Relaxed structures from a DFT study of interstitial Na near the interface of Si4O5N2 on Si(001)

They can include metastable forms and reference structures, such as a clean host or a free molecule. Learned potentials proposed many of the starting structures, and made any amorphous part.

A periodic cell (H12N44NaO108Si308, charge +1), relaxed in HSE06:
473
Lattice="11.5491 11.5491 0 -11.5491 11.5491 0 -0.5436 -0.5228 28.8671" pbc="T T T"
O -0.603 7.267 0.14
O -0.658 18.819 0.147
O -8.247 11.331 0.341
O -11.157 11.362 0.327
O 0.395 11.359 0.329
O 3.302 11.309 0.365
Si -1.247 11.417 0.53
Si 10.3 11.416 0.522
Si -2.253 3.82 0.584
Si -6.605 11.256 0.63
Si -2.25 15.368 0.562
O 5.145 17.584 0.616
Si 2.193 3.57 0.659
O 5.116 6.146 0.677
Si -6.981 7.542 0.676
Si 4.941 11.27 0.665
Si 2.196 15.124 0.671
Si 5.181 14.849 0.838
Si -6.372 14.863 0.816
Si 4.606 7.677 0.9
Si -2.045 7.441 0.989
Si -2.09 18.977 0.999
Si 2.27 19.143 1.043
Si -9.703 11.359 1.136
Si 2.284 7.634 1.152
Si 1.84 11.377 1.15
Si -1.985 13.336 1.831
Si 9.564 13.332 1.838
O -5.997 8.084 1.854
O 5.68 8.144 1.994
Si -1.986 9.57 1.971
Si 9.558 9.57 1.967
Si 1.798 17.082 2.048
Si 1.806 5.525 2.064
Si -6.067 13.031 2.127
Si -6.087 16.797 2.068
Si 5.468 16.796 2.057
Si -2.161 5.516 2.225
Si 5.482 13.031 2.161
Si -9.702 13.387 2.244
Si -2.166 17.049 2.225
Si -6.015 9.671 2.302
Si 1.843 13.399 2.255
Si 5.577 9.762 2.391
Si 1.82 20.982 2.399
Si 1.796 9.485 2.454
Si -3.968 13.281 3.268
Si 7.588 13.282 3.284
Si -0.188 1.868 3.425
Si -4.149 5.612 3.423
Si -0.149 5.562 3.446
Si -3.929 9.652 3.394
Si 7.668 9.695 3.448
Si -0.194 13.419 3.429
Si -0.147 17.109 3.439
Si -4.148 17.158 3.428
Si 3.651 5.558 3.546
Si 3.65 17.119 3.526
Si -0.208 21.005 3.526
Si -0.234 9.47 3.559
Si -7.844 13.283 3.64
Si 3.696 13.287 3.657
Si -7.857 9.574 3.754
Si 3.688 9.599 3.787
Si -4.047 7.615 4.713
Si 7.508 7.622 4.717
Si -4.05 15.204 4.747
Si 7.503 15.212 4.748
Si -0.194 7.501 4.832
Si -3.966 11.489 4.819
Si -0.193 11.467 4.809
Si 11.368 11.454 4.791
Si -0.192 19.049 4.822
Si -0.168 3.707 4.875
Si 3.703 7.528 4.895
Si 7.606 11.521 4.864
Si -7.844 15.231 4.943
Si 3.701 15.248 4.936
Si -0.171 15.26 4.876
Si 3.7 19.071 4.888
Si -7.902 11.457 5.061
Si 3.643 11.476 5.094
Si -2.144 7.537 6.149
Si -2.137 19.088 6.149
Si -2.132 3.709 6.176
Si 1.737 7.542 6.2
Si -5.905 7.562 6.192
Si 5.65 7.565 6.196
Si -5.886 11.433 6.227
Si 5.668 11.44 6.245
Si -2.08 11.458 6.205
Si 9.499 11.465 6.221
Si -5.897 15.226 6.232
Si 5.649 15.231 6.228
Si -2.134 15.257 6.175
Si 1.737 19.088 6.195
Si 1.747 3.688 6.252
Si -9.877 11.442 6.259
Si 1.661 11.449 6.277
Si 1.747 15.241 6.251
Si -2.105 9.488 7.515
Si 1.71 9.483 7.546
Si 9.45 9.488 7.518
Si 1.712 21.031 7.539
Si -2.084 1.81 7.593
Si 1.725 1.784 7.622
Si -5.898 5.636 7.561
Si -2.128 5.637 7.552
Si 1.749 5.635 7.588
Si -5.928 9.489 7.557
Si 5.623 9.49 7.563
Si -5.919 13.319 7.603
Si 1.721 13.343 7.63
Si 5.631 13.33 7.61
Si -2.099 13.353 7.584
Si -5.897 17.184 7.561
Si -2.127 17.186 7.55
Si 1.747 17.186 7.588
Si -0.192 5.641 8.932
Si 3.702 5.64 8.922
Si -7.897 9.503 8.871
Si -4.009 9.497 8.914
Si -0.192 9.494 8.908
Si 3.652 9.504 8.875
Si 7.545 9.498 8.916
Si -7.867 13.307 8.924
Si 3.681 13.311 8.929
Si -0.193 17.189 8.932
Si 3.7 17.189 8.921
Si -0.187 21.043 8.908
Si -0.177 1.791 8.974
Si -4.013 5.637 8.956
Si -4.013 13.315 8.954
Si -0.188 13.339 8.968
Si 7.542 13.318 8.955
Si -4.012 17.188 8.955
Si -0.172 -0.154 10.316
Si -4.024 3.691 10.281
Si -0.168 3.708 10.302
Si -7.887 7.605 10.254
Si -4.016 7.591 10.282
Si -0.173 7.597 10.275
Si 3.662 7.605 10.256
Si 7.535 7.59 10.284
Si -7.888 11.386 10.285
Si -4.023 11.395 10.325
Si -0.174 11.396 10.315
Si 3.662 11.388 10.287
Si 7.528 11.396 10.325
Si -7.861 15.232 10.262
Si -4.026 15.239 10.279
Si 3.687 15.235 10.264
Si -0.174 15.255 10.3
Si -0.172 19.145 10.274
Si -2.108 3.653 11.617
Si 1.777 3.668 11.638
Si -2.085 7.616 11.628
Si -5.965 7.669 11.606
Si 5.585 7.669 11.608
Si -5.949 15.24 11.627
Si -2.111 15.202 11.617
Si 1.773 15.215 11.635
Si 5.601 15.239 11.628
Si -2.084 19.165 11.628
Si 1.749 7.568 11.653
Si -9.784 11.385 11.687
Si -5.982 11.395 11.661
Si -2.091 11.4 11.684
Si 1.765 11.385 11.686
Si 5.568 11.394 11.662
Si 9.459 11.4 11.685
Si 1.749 19.116 11.652
Si -2.064 5.623 12.836
Si -6.009 5.701 12.838
Si 5.539 5.701 12.838
Si -2.065 17.171 12.837
Si 1.76 5.597 12.96
Si -5.983 13.314 13.013
Si 5.565 13.313 13.013
Si 1.758 17.144 12.957
Si -2.103 1.769 13.053
Si 1.749 1.762 13.056
Si -9.746 9.467 13.076
Si -5.933 9.53 13.108
Si -2.1 9.501 13.074
Si 1.804 9.468 13.078
Si 5.617 9.529 13.11
Si 9.449 9.5 13.075
Si -2.103 13.318 13.053
Si 1.749 13.31 13.056
Si -4.032 5.78 14.027
Si -4.033 17.329 14.028
Si -0.21 5.446 14.241
Si -0.21 16.993 14.241
Si 3.7 5.678 14.3
Si 3.698 17.226 14.296
Si -0.182 1.715 14.434
Si -0.151 9.425 14.394
Si -4.066 13.28 14.374
Si -0.181 13.263 14.434
Si 7.481 13.278 14.374
Si -7.874 13.367 14.429
Si 3.675 13.365 14.43
Si -0.151 20.972 14.395
Si -7.836 9.463 14.519
Si 3.714 9.462 14.522
Si -3.994 9.632 14.509
Si 7.556 9.629 14.512
Si -4.225 3.865 15.27
Si -4.221 15.416 15.273
Si -0.123 7.368 15.521
Si -0.123 18.914 15.522
Si -4.021 7.549 15.572
Si 7.53 7.545 15.577
Si 3.607 3.814 15.735
Si 3.607 15.363 15.732
Si -0.269 3.621 15.823
Si -11.736 11.319 15.8
Si -0.186 11.319 15.802
Si -7.817 11.454 15.806
Si 3.733 11.452 15.809
Si -0.265 15.169 15.823
Si -7.811 7.471 15.856
Si 3.743 7.472 15.863
Si -3.93 11.542 16.05
Si 7.615 11.541 16.051
Si -2.491 3.862 16.734
Si -2.485 15.409 16.736
Si -2.068 7.083 16.758
Si -5.928 15.995 16.784
Si 5.618 15.997 16.781
Si -2.066 18.623 16.761
Si -5.769 6.799 16.929
Si 5.786 6.795 16.94
Si 1.693 6.876 16.909
Si 1.693 18.423 16.911
Si 1.698 4.375 17.049
Si -9.804 11.744 17.008
Si 1.746 11.742 17.011
H -9.823 13.243 17.005
H 1.726 13.241 17.008
Si 1.702 15.921 17.052
Si -5.976 11.516 17.302
Si 5.571 11.511 17.309
N -2.271 5.431 17.397
N -2.261 16.973 17.408
Si -1.874 11.511 17.468
Si 9.673 11.51 17.463
O -3.258 2.76 17.76
O -3.254 14.302 17.755
O 1.39 7.833 18.217
O -6.19 10.124 18.203
O 5.356 10.118 18.209
O 1.391 19.383 18.216
O -5.509 15.499 18.328
O 6.032 15.498 18.325
N -1.799 7.635 18.398
O -2.086 10.232 18.443
O 9.461 10.229 18.438
N -5.907 12.901 18.416
N 5.64 12.895 18.423
N -1.794 19.18 18.398
O -1.315 1.107 18.529
O 1.974 3.717 18.537
O -5.27 6.987 18.486
O 6.293 6.97 18.498
O -1.311 12.655 18.536
O 1.983 15.258 18.537
Si -4.651 14.147 18.589
Si 6.892 14.148 18.591
Si -1.87 6.011 18.931
Si -1.852 17.559 18.939
Si -9.707 11.502 19.342
Si 1.843 11.499 19.346
O -0.439 5.447 19.442
Si -2.171 8.94 19.407
Si -2.169 20.486 19.402
Si -7.123 9.952 19.543
O -0.42 17.003 19.454
O -8.129 8.676 19.556
O 3.416 8.668 19.568
Si 4.424 9.943 19.551
N 3.556 11.446 19.61
N -7.993 11.455 19.601
Si 1.809 8.372 19.672
Si 1.816 19.923 19.67
Si -7.015 12.879 19.776
Si 4.534 12.87 19.786
N 1.04 1.49 19.934
Si -4.425 7.074 19.866
N 1.045 13.038 19.938
Si -4.407 18.612 19.876
Si -0.683 1.311 20.027
Si 1.911 3.043 20.013
N -3.755 8.671 20.01
N 7.799 8.666 20.01
N -10.358 9.99 20.031
N 1.188 9.988 20.035
Si -0.678 12.862 20.033
Si 1.922 14.59 20.016
N -3.087 5.926 20.107
O -4.145 13.857 20.09
O 7.396 13.859 20.094
N -3.059 17.478 20.127
N -8.078 14.076 20.562
N 3.477 14.068 20.569
O 1.343 7.103 20.664
O -1.176 9.028 20.739
O 1.363 18.655 20.666
O -1.174 20.57 20.731
Si 0.426 5.708 20.789
O -6.142 9.717 20.805
O 5.409 9.703 20.81
O -3.995 11.246 20.833
O 7.552 11.243 20.819
Si 0.451 17.259 20.801
O -1.405 2.477 20.899
H 6.15 6.836 20.93
H -5.421 6.85 20.917
O -0.924 11.538 20.916
O 10.62 11.533 20.904
O -1.4 14.03 20.903
O 1.308 4.303 20.955
O 1.327 15.851 20.955
Si -4.542 9.743 21.07
Si 7.012 9.74 21.065
Si -0.093 10.182 21.166
Si -4.508 12.739 21.225
Si 7.038 12.733 21.224
Si -0.096 21.728 21.157
N -6.189 12.721 21.326
N 5.36 12.706 21.335
Si -2.561 5.64 21.706
Si -2.521 17.195 21.726
N -0.827 5.884 21.997
N -0.788 17.431 22.021
H -8.656 12.062 22.065
H 2.892 12.063 22.084
Si -7.681 13.153 22.052
Si 3.872 13.151 22.067
O -2.916 4.148 22.207
O -2.891 15.704 22.23
Si -2.304 2.659 22.257
Si -2.292 14.208 22.265
O 7.979 13.205 22.447
O -3.573 13.222 22.45
O -3.479 6.672 22.555
O -4.255 9.25 22.599
O 7.311 9.257 22.599
O -3.447 18.227 22.573
O -11.013 10.328 22.654
O 0.554 10.335 22.661
Si -4.345 7.799 23.31
Si 7.234 7.81 23.313
O -5.93 7.415 23.375
O 5.643 7.428 23.379
O -1.399 2.424 23.568
H 1.294 4.823 23.608
O -7.605 13.563 23.635
O 3.953 13.569 23.645
O -1.386 13.956 23.572
Si -0.635 6.167 23.678
H 1.339 16.371 23.7
Si -0.574 17.722 23.706
O -0.775 7.747 24.052
Si -10.551 10.852 24.139
Si 1.019 10.856 24.149
O -0.768 19.302 24.059
H -4.488 4.369 24.348
N 0.808 5.43 24.253
O -9.04 11.44 24.332
H -4.374 15.883 24.273
N 0.866 17.022 24.311
O -1.921 5.536 24.446
O -8.332 8.066 24.358
O 3.237 8.051 24.355
O 2.516 11.463 24.378
O -1.878 17.089 24.455
O 0.044 0.519 24.596
O 0.048 12.051 24.618
Si -6.848 7.5 24.703
Si 4.725 7.503 24.698
Si -1.074 1.626 24.928
N -3.736 7.74 24.914
Si -7.965 12.529 24.875
Si 3.585 12.575 24.915
Si -1.053 13.179 24.943
N -3.739 19.282 24.929
N 0.895 9.437 25.114
N -4.389 16.459 25.101
N 0.872 21.013 25.128
N -4.444 4.941 25.178
Si -3.181 6.086 25.307
Si -0.64 8.729 25.339
Si -3.145 17.633 25.296
Si -0.65 20.287 25.346
O -6.94 6.021 25.396
O 4.636 5.992 25.37
O -6.634 11.778 25.401
O 4.903 11.787 25.435
Si 2.192 8.442 25.55
O -1.754 9.877 25.492
O 9.772 9.883 25.466
Si -9.361 8.48 25.56
O -2.325 12.437 25.619
O 9.202 12.432 25.598
N -6.181 8.614 25.833
Si 1.28 5.464 25.888
N 5.355 8.575 25.885
O -0.545 2.721 25.985
Si -4.5 8.82 26.037
N -4.275 10.54 26.039
O -0.52 14.284 25.983
Si 1.344 17.085 25.968
Si 7.046 8.807 26.062
N 7.256 10.525 26.062
O -8.526 13.423 26.111
O 3.049 13.493 26.135
Si -5.746 16.613 26.086
Si -5.81 5.138 26.185
O 1.867 6.961 26.197
O 1.807 18.609 26.244
O 2.454 4.405 26.332
Si -2.646 10.995 26.275
Si 8.891 10.993 26.267
O 2.471 16.003 26.39
Si -5.628 11.445 26.649
O -0.594 7.85 26.69
O 2.934 9.261 26.716
O -8.601 9.365 26.665
Si 5.915 11.456 26.673
O -0.673 19.424 26.705
N -6.471 15.203 26.763
N 5.098 15.218 26.81
N -2.674 6.163 26.927
N -2.691 17.678 26.928
N -0.016 5.2 26.974
Si -8.165 14.749 26.966
Si 3.403 14.832 27.018
N -0.009 16.775 26.997
Si -7.107 9.094 27.185
Si 4.444 9.094 27.237
Si -0.419 3.563 27.346
O -5.098 12.839 27.288
O 6.462 12.835 27.317
Si -0.4 15.135 27.344
O -5.237 6.018 27.436
Si -1.084 6.479 27.407
O -5.263 17.515 27.37
Si -1.099 18.029 27.416
Na 3.597 6 27.466
O -4.095 8.371 27.55
O 7.426 8.329 27.569
Si -3.907 6.792 27.946
N -6.463 10.535 27.884
N 5.075 10.538 27.91
O -2.332 11.004 27.868
O 9.219 11.007 27.858
Si -5.486 14.284 27.928
Si 6.066 14.293 27.946
Si -3.933 18.291 27.938
O 0.713 2.827 28.216
O -7.18 7.894 28.244
O 0.704 14.384 28.237
O -1.679 3.564 28.315
O -1.69 15.11 28.285
O 4.374 7.92 28.36
O -4.127 3.414 28.509
O -4.137 14.965 28.491
H 1.357 7.286 28.597
H 1.195 18.849 28.557
N 3.182 14.543 28.734
N -8.368 14.583 28.696
